Simulation summary

| Crystal | Symmetry | Case | Functional | Volume [Å³ per atom] |
|---|---|---|---|---|
| HfTiSSe3 | P3m1 | +0.75% uniaxial strain along [11-20] | PBE+D3(BJ) | 21.9 |
| Ti3W3SiGe2 | P-62m | - | revPBE | 15.8 |